{"compound": "Pt5Li4", "space_group": "I4/mmm, tetragonal", "method": "LDA (VWN)", "DOS near EF (about ±0.2 eV) [states/eV per atom]": 0.607}
{"compound": "TiWS2Se2", "space_group": "P-3m1", "method": "rVV10", "DOS near EF (about ±0.2 eV) [states/eV per atom]": 0.360, "shear modulus (VRH average) [GPa]": 32.27, "E_VRH [GPa]": 79.17, "elastic stiffness constant C11 [GPa]": 144.8, "elastic stiffness constant C12 [GPa]": 20.11, "elastic stiffness constant C13 [GPa]": 21.85}
{"compound": "VReFe4", "space_group": "F-43m, cubic", "method": "DFT-LDA", "DOS near EF (about ±0.2 eV) [states/eV per atom]": 1.298, "spin polarization near EF [%]": 27.70, "highest spin magnetic moment among all atomic sites [μB]": 0.828, "spin-orbit-induced magnetic anisotropy energy (positive for an easy axis) [meV/atom]": 0.000, "MCA energy density (+ easy axis, − easy plane) [MJ/m³]": 0.000, "orbital contribution to the magnetic moment of the most magnetic element [μB]": 0.022}
{"compound": "Ba2TaO4", "space_group": "I4/mmm, tetragonal", "system": "[001] axis strained uniaxially by -0.8%", "method": "HSE06 hybrid DFT", "DOS near EF (about ±0.2 eV) [states/eV per atom]": 0.252, "E(ε) − E(0) [meV/atom]": 0.649, "uniaxial stress σ (positive in tension) [GPa]": -1.370}
{"compound": "La2MnPd3P4", "space_group": "P-4m2", "method": "r2SCAN meta-GGA", "remark": "not the ground state", "DOS near EF (about ±0.2 eV) [states/eV per atom]": 0.290, "spin polarization near EF [%]": 5.75, "shear modulus (VRH average) [GPa]": 47.47, "E_VRH [GPa]": 125.0, "elastic stiffness constant C11 [GPa]": 179.3, "elastic stiffness constant C12 [GPa]": 81.67}
{"compound": "ordered In0.75Al0.25P", "space_group": "R-3m, rhombohedral", "system": "[0001] axis strained by +3%, remaining dimensions unchanged", "method": "DFT-LDA", "remark": "doubtful", "DOS near EF (about ±0.2 eV) [states/eV per atom]": 0.525}
{"compound": "NiCrSb2", "space_group": "P6_3/mmc, hexagonal", "method": "SCAN", "remark": "not the ground state", "DOS near EF (about ±0.2 eV) [states/eV per atom]": 0.565, "spin polarization near EF [%]": 9.87, "highest spin magnetic moment among all atomic sites [μB]": 3.750}
{"compound": "La2Ir3RhGe4", "space_group": "P-4m2, tetragonal", "method": "MGGAC", "remark": "doubtful: the k-mesh, or the interpolation on it, may be too coarse", "DOS near EF (about ±0.2 eV) [states/eV per atom]": 0.560}
{"compound": "Ag2F3", "space_group": "R-3c, rhombohedral", "system": "initial space group R-3", "method": "MGGAC", "DOS near EF (about ±0.2 eV) [states/eV per atom]": 0.440}
{"compound": "ReWS4", "space_group": "R3m, rhombohedral", "method": "rev-vdW-DF2", "remark": "doubtful: the average over energy may be far from the value at the Fermi level itself, and can even change the other way", "DOS near EF (about ±0.2 eV) [states/eV per atom]": 0.675}
{"compound": "Fr2Ni2Br3Cl3", "space_group": "R-3m", "method": "DFT (PBEsol)", "DOS near EF (about ±0.2 eV) [states/eV per atom]": 0.430, "spin polarization near EF [%]": -27.29, "highest spin magnetic moment among all atomic sites [μB]": 0.282}
{"compound": "TiSiP", "space_group": "P4/nmm, tetragonal", "system": "[110] axis strained uniaxially by +1.5%", "method": "TPSS", "DOS near EF (about ±0.2 eV) [states/eV per atom]": 0.364}